Simulation summary

We ran r2SCAN on TaNbSi2 in R-3m and found that its formation energy is -0.14 eV/atom. We ran TM on HfV2NiSi2 in R-3m (remark: doubtful: it includes the strain energy of another functional's geometry) and found that its formation energy is -0.07 eV/atom. We ran SevenNet-l3i5 (machine-learned potential) on PdAg2CuSn2 in Immm and found that its formation energy is -0.09 eV/atom. When BaSc4O7 in Pmmn is calculated with PBEsol, the formation energy is -3.43 eV/atom. When HfSiC2 in P-4m2 is calculated with MS2 (remark: doubtful: it includes the strain energy of another functional's geometry), the formation energy is 0.09 eV/atom. We ran PET-MAD-S 1.6 (machine-learned potential) on RaSiCl6 in R-3 and found that its formation energy is -1.83 eV/atom. When CoPd6Al in P4/mmm is calculated with r2SCAN (remark: not the ground state; doubtful), the formation energy is -0.28 eV/atom. We ran r2SCAN on Cu2CdHfSe2Te2 in Fmm2 and found that its formation energy is -0.57 eV/atom. We ran PBEsol+D3(BJ) on CaAu2Al in P63/mmc (remark: doubtful: it includes the strain energy of another functional's geometry) and found that its formation energy is -0.64 eV/atom. When Rh2CoAl4 in P4/mmm is calculated with HSE06, the formation energy is -0.88 eV/atom. When MgSnO3 in R32 is calculated with PBEsol+D3(BJ), the formation energy is -2.22 eV/atom. We ran r2SCAN on MgAgZn2Te4 in Ama2 and found that its formation energy is -0.50 eV/atom. We ran LDA on Sn3S4Te2 in P-3m1 (remark: doubtful: it includes the strain energy of another functional's geometry) and found that its formation energy is -0.31 eV/atom. When TaRu3 in Pm-3m is calculated with PBEsol+SOC, the formation energy is -0.18 eV/atom. We ran MS0 on Au2CuBi in P4/mmm and found that its formation energy is 0.06 eV/atom. We ran PBEsol on AgAu2Sn4 in R-3m and found that its formation energy is -0.14 eV/atom. We ran AM05 on Na2LiAg3C6 in R32 (remark: doubtful: it includes the strain energy of another functional's geometry) and found that its formation energy is 0.48 eV/atom. We ran PET-OMat-S (machine-learned potential) on Zr2Pb in I4/mcm and found that its formation energy is -0.14 eV/atom. We ran r2SCAN+rVV10 on Ru3Ge in P63/mmc and found that its formation energy is 0.13 eV/atom. We ran PBEsol on TaAsS in Immm and found that its formation energy is -0.69 eV/atom. We ran PBE+U on K3MnSi2O7 in P-1 and found that its formation energy is -2.60 eV/atom. When Cd2GeSe4 in P1 is calculated with r2SCAN, the formation energy is -0.49 eV/atom. We ran TM on NbS3-I in P-1 (remark: doubtful: it includes the strain energy of another functional's geometry) and found that its formation energy is -0.94 eV/atom. When SrPb2Se3 in Immm is calculated with revTPSS, the formation energy is -1.10 eV/atom. We ran HSE06 on Ir2BC in P-6m2 (remark: doubtful: it includes the strain energy of another functional's geometry) and found that its formation energy is 0.50 eV/atom. We ran MACE-MPA-0 (machine-learned potential) on Os2B3 in P63/mmc and found that its formation energy is -0.27 eV/atom. When β-plumbic oxide is calculated with r2SCAN+D3(BJ) (remark: doubtful: it includes the strain energy of another functional's geometry), the formation energy is -1.04 eV/atom. Measurements on it find a formation enthalpy of -277.4 kJ/mol, or -0.9584 eV/atom (plattnerite, 298.15 K). We ran PBEsol on Sn5S4Se in I4/m and found that its formation energy is -0.45 eV/atom. We ran SevenNet-l3i5 (machine-learned potential) on PbIrF6 in R-3 (remark: doubtful: it relaxed to a cell whose proportions differ from the given one's by over 8%) and found that its formation energy is -1.90 eV/atom. When Pd2AuTl in P42/mmc is calculated with SCAN (remark: doubtful: it includes the strain energy of another functional's geometry), the formation energy is -0.14 eV/atom. When BaIrSn in P4/nmm is calculated with SCAN (remark: doubtful: it includes the strain energy of another functional's geometry), the formation energy is -0.48 eV/atom. We ran r2SCAN on Y4Si2SeS in R3m and found that its formation energy is -1.43 eV/atom.